Calculated properties

Compound & Symmetry & Case & Functional & Mean outward shift of the defect site's first shell of neighbours [Å] & Largest shift of a host atom [Å] \\
\hline
La2IrIn8 intermetallic & P4/mmm, No. 123 & neutral In_La defect, 33-site supercell & r2SCAN & -0.032 & 0.112 \\
yttrium scandium indium nitride YSc4In3N8 & C2/m, No. 12 & neutral V_N defect (next to 2 In and 4 Sc), 32-site supercell & r2SCAN & 0.043 & 0.154 \\
ordered Mg0.5Cd0.25Zn0.25O & Pm, No. 6 & neutral V_Mg defect (site 1 of 4), 32-site supercell & r2SCAN & 0.228 & 0.436 \\
La3Sn4Bi & I4/mcm & neutral Sn-on-Bi antisite, 32-atom cell & r2SCAN & -0.026 & 0.026 \\
ytterbium ruthenium phosphide YbRu2P2 & I4/mmm, No. 139 & neutral P_Ru defect, 25-site supercell & r2SCAN & 0.163 & 0.481 \\
La10Sn3Sb3 & P-62m & neutral La vacancy (next to 10 La, 3 Sb and 2 Sn), 32-atom cell & r2SCAN & -0.009 & 0.223 \\
YNb2Pd9 intermetallic & I4/mmm, No. 139 & neutral Y_Pd defect (site 3 of 4), 24-site supercell & r2SCAN & 0.042 & 0.094 \\
Y2VIr3 intermetallic & R-3m, No. 166 & neutral Vac_Ir defect, 24-site supercell & r2SCAN & 0.010 & 0.098 \\
Pd7InSb2As2 & C2/m & neutral As-on-Pd antisite (12-fold site), 48-atom cell & r2SCAN & 0.031 & 0.091 \\
Cs2TeO2F4 & C2/m, No. 12 & neutral V_O defect, 36-site supercell & r2SCAN & -0.022 & 0.250 \\
tantalum titanium carbide TaTi3C4 & Cmmm, No. 65 & neutral V_C defect (next to 2 Ta and 4 Ti), 32-site supercell & r2SCAN & 0.083 & 0.093 \\
Ru & R-3m & neutral Ru vacancy (site 1 of 2), 36-atom cell & r2SCAN & 0.008 & 0.058 \\
Ni9Si2Sb & P4/mmm, No. 123 & neutral Sb_Ni defect (site 4 of 4), 48-site supercell & r2SCAN & 0.121 & 0.336 \\
La5In3 & C2/c & neutral La-on-In antisite (next to 2 In and 8 La), 32-atom cell & r2SCAN & 0.059 & 0.097 \\
Al8NP7 & P-4m2, No. 115 & neutral V_N defect, 64-site supercell & r2SCAN & 0.178 & 0.192 \\
ordered Hf0.2Zr0.2Ti0.6N & R3m, No. 160 & neutral Ti_Hf defect, 40-site supercell & r2SCAN & -0.031 & 0.049 \\
ordered Cd0.875Zn0.125S0.25Se0.75 & Pm, No. 6 & neutral V_S defect (next to 4 Cd), 32-site supercell & HSE06 & -0.206 & 0.749 \\
Mn4Co3Ni & P4/mmm & neutral Ni-on-Mn antisite (next to 4 Co and 4 Ni), 32-atom cell & r2SCAN & -0.034 & 0.051 \\
sodium gold cobalt oxide Na4AuCoO5 & Cmcm, No. 63 & neutral V_Na defect (4-fold site), 44-site supercell & r2SCAN & 0.119 & 0.401 \\
K2NaInP2 & C2/c & neutral K vacancy, 24-atom cell & PBEsol & -0.062 & 0.267 \\
TaTi7Si7Ge & Pm, No. 6 & neutral V_Si defect (site 1 of 7), 32-site supercell & PBEsol & -0.021 & 0.068 \\
CaCu5-type SrPt5 & - & neutral V_Pt defect (8-fold site), 36-site supercell & r2SCAN & -0.049 & 0.103 \\
NaLi2Sb & Fm-3m & neutral Sb vacancy, 32-atom cell & r2SCAN & 0.045 & 0.045 \\
ordered Mg0.5Zn0.5SnO2 & Pm, No. 6 & neutral V_O defect (site 1 of 4), 32-site supercell & r2SCAN+D3(BJ) & -0.037 & 0.200 \\
Ta3Pd intermetallic & Pm-3n, No. 223 & neutral V_Ta defect, 32-site supercell & r2SCAN & -0.019 & 0.135 \\
LuFe4Al8 & I4/mmm & neutral Al-on-Fe antisite, 26-atom cell & r2SCAN & 0.066 & 0.103 \\
InGa2PAs2 & P3m1 & neutral As vacancy (next to 4 In), 36-atom cell & r2SCAN & -0.368 & 0.380 \\
potassium sodium tantalum oxide K2NaTa3O9 & P-3m1, No. 164 & neutral V_Ta defect (site 1 of 2), 45-site supercell & r2SCAN & 0.363 & 1.138 \\
ordered In0.625Ga0.375Te & I4/mmm, No. 139 & neutral In_Te defect (next to 1 Ga and 5 In), 32-site supercell & r2SCAN & -0.077 & 0.106 \\
In5GaP2Sb4 & Cm, No. 8 & neutral V_In defect (site 1 of 5), 24-site supercell & r2SCAN & -0.662 & 2.396 \\
calcium magnesium nickel antimonide Ca2MgNi4Sb3 & P-4m2, No. 115 & neutral V_Sb defect (5-fold site), 30-site supercell & r2SCAN & -0.706 & 2.089 \\
TaMoRh3Co3 intermetallic & P-6m2, No. 187 & neutral Mo_Co defect, 24-site supercell & r2SCAN & 0.042 & 0.117 \\